First-principles data

We ran r2SCAN meta-GGA on a nanosheet of Bi2Sb2SeSTe4 and found that its heat of formation is -0.25 eV per atom.

We ran DFT (PBEsol) on TaNb3O10 (space group P1) and found that its V/N is 12.0 Å3/atom.

We ran PBE+D3(BJ) on a neutral Sb monovacancy (V_Sb) in ZnSnAsSb (space group R3m, No. 160) (calculated in a cell of 28 atoms) and found that its D(E) averaged from about 0.4 eV below to about 0.4 eV above EF is 0.230 states/eV per atom.

When Si3Ge (space group P-4m2, No. 115) is calculated with PW91 (remark: doubtful: it includes the strain energy of another functional's geometry), the enthalpy of mixing ΔH_mix with respect to pure Fd-3m germanium and Fd-3m silicon is 14.49 meV atom⁻¹.

When a nanosheet of paraguanajuatite (dibismuth triselenide) (2L) is calculated with rev-vdW-DF2, the ionization potential is 5.82 eV.

We ran PBE+D3(BJ) on a nanosheet of TaTiS2Se2 (space group C2/m, No. 12) (1L nanosheet) and found that its D(E) averaged from about 0.2 eV below to about 0.2 eV above EF is 0.460 states/eV per atom.

When a neutral Pt-on-Pd antisite in Fe6PtPd (space group P4/mmm) (32-atom cell) is calculated with DFT (PBEsol), the mean outward NN displacement Δr around the defect is 0.001 angstrom and the maximum host-atom displacement is 0.010 angstrom.

When the (010) surface of ScAlN2 (space group Pmmn) (6.5 Å film) is calculated with HSE06 hybrid DFT, the EA is 2.14 eV.

When the (001) surface of TiGeO4 (space group I41/a) (5.1 Å film) is calculated with DFT (PBEsol), the mean nearest-neighbor separation is 1.814 angstrom, the height difference between the highest and lowest nuclei in the film is 4.224 angstrom and the shortest nearest-neighbor distance is 1.781 angstrom.

We ran DFT (PBE) on the (100) surface of HfTiSi2 (space group Pmn2_1, No. 31) (film thickness 7.4 Å) (remark: doubtful: it includes the strain energy of another functional's geometry) and found that its γ_surf is 1.90 J m-2.

We ran DFT (PBEsol) on the (001) surface of EuTe (space group Fm-3m) (15.9 Å film) and found that its work function Φ is 3.10 eV. Experiment gives EuTe (Fm-3m) a work function of 3.6 eV.

When a neutral Nb vacancy (site 2 of 2) in Nb3SnS8 (space group Imm2) (24-atom cell) is calculated with PBE+D3(BJ), the mean outward NN displacement Δr around the defect is -0.168 angstrom and the maximum host-atom displacement is 1.208 angstrom.

We ran PBE+D3(BJ) on a nanosheet of W2SSe3 (space group P2_1/m, No. 11) (1L nanosheet) and found that its mean nearest-neighbor separation is 2.474 angstrom, its separation of the outermost nuclei along the surface normal is 3.425 angstrom, its unit-cell parameter a is 3.254 angstrom and its length of lattice vector b is 5.632 angstrom.

When the (11-20) surface of CuPt-ordered Ga2PAs (film thickness 8.0 Å) is calculated with HSE06@PBE, the ionization potential is 5.52 eV.

We ran DFT-LDA on InAlN2 (space group Pmn2_1, No. 31) and found that its V/N is 12.5 Å3/atom.

We ran DFT (PBE) on a film with its surfaces parallel to the (010) planes of TiMo (around 12 Å thick, {110} surface in the parent cubic setting, substitutional Ta on the outermost Ti sites) and found that its mean nearest-neighbor separation is 2.680 angstrom, its separation of the outermost nuclei along the surface normal is 9.423 angstrom and its nearest-neighbour distance from a substitution site to the rest of the slab is 2.684 angstrom.

When ScInAl2N4 (space group Pm) is calculated with r2SCAN meta-GGA, the mixing energy relative to InAlN2 and ScAlN2 in the Pmn21 structure is 10.70 meV atom⁻¹.

We ran PET-MAD-S 1.6+D3(BJ) (machine-learned potential) on Cs4HFI2 (space group Cmmm) and found that its compression modulus is 12 GPa.

When neutral interstitial H (H_i) in B1 tantalum(IV) carbide (calculated in a cell of 32 atoms) is calculated with DFT (PBEsol), the D(E) averaged from about 0.4 eV below to about 0.4 eV above EF is 0.292 states/eV per atom.

We ran DFT (PBE) on rubidium magnesium trichloride (space group P6_3/mmc, No. 194) and found that its V/N is 28.2 Å3/atom.

We ran WC on ZrGe2 (space group P21/m) and found that its calculated electronic band gap is 0.00 eV. Experiment gives ZrGe2 (oC12 (ZrSi2), Cmcm) a band gap of 0 eV (a metal, no gap).

We ran r2SCAN meta-GGA on HgZn3Te4 (space group Cm, No. 8) and found that its V/N is 30.2 Å3/atom.

We ran DFT (PBE) on the (101) surface of LaMn2Si2 (space group I4/mmm, No. 139) (film thickness 7.5 Å) and found that its γ_surf is 1.60 J m-2.

When the (11-20) surface of K2PtC2 (space group P-3m1) (12.7 Å film) is calculated with DFT-LDA, the ionization potential is 2.52 eV.

We ran r2SCAN+D4 on the (111) surface of indium metal (space group Fm-3m, No. 225) (film thickness 10.7 Å) and found that its work function Φ is 3.81 eV. When In (tetragonal, I4/mmm) is measured, the work function is 4.12 eV.

We ran MACE-MPA-0 (machine-learned potential) on Pb6S5Se (space group P-3m1, No. 164) and found that its second-order elastic constant C44 is 35.50 GPa, its VRH Poisson's ratio is 0.286, its longitudinal sound speed in the polycrystalline material is 3.312 km s⁻¹, its transverse acoustic velocity vT in polycrystalline form is 1.813 km s⁻¹ and its θD from the mean sound velocity is 198.8 K.

When a nanosheet of GeSb2SeTe3 (space group R3m, No. 160) (1L nanosheet) is calculated with rev-vdW-DF2 (remark: doubtful), the EA is 5.24 eV.

We ran r2SCAN meta-GGA on an Al dopant on a Ge site (Al_Ge) in Li2SrGeS4 (space group I-42m, No. 121) (1-in-4 doping, with +0.8% equibiaxial strain parallel to (001)) and found that its calculated maximum gap around the Fermi energy is 2.614 eV and its calculated gap between the highest occupied and lowest unoccupied levels is 0.000 eV. As measured, undoped Li2SrGeS4 (tetragonal, I-42m) has a band gap of 3.75 eV.

We ran PET-MAD-S 1.6 (machine-learned potential) on a neutral Ge monovacancy (V_Ge) in SiGe (space group Imm2, No. 44) (strained biaxially by -1% in the (001) plane, i.e. {100} in the tetragonal setting, cell of 32 atoms, silicon-rich) and found that its ΔEf is 3.56 eV.

We ran MS2 on a P dopant on an O site (P_O) in calcite-type chromium orthoborate (substituted fraction x = 1/24) and found that its net spin magnetisation per cell is 23 μB and its maximum local spin moment is 2.865 μB.

When a Si dopant on a P site (Si_P) in Al2NP (space group R3m, No. 160) (substituted fraction x = 1/7) is calculated with DFT (PBEsol) (remark: doubtful), the ΔE_sub is 2.18 eV.

When the (100) surface of tricopper silicide (space group I4/mmm, No. 139) (film thickness 5.4 Å) is calculated with DFT (PBEsol), the mean nearest-neighbor separation is 2.472 angstrom, the height difference between the highest and lowest nuclei in the film is 3.598 angstrom and the shortest nearest-neighbor distance is 2.445 angstrom.